Simulation summary

Experimentally, MgO (rocksalt, Fm-3m) has a band gap of 7.5 eV (approximate value). According to HSE06, MgO in P6₃/mmc, no. 194 has a theoretical E_gap of 6.2 eV.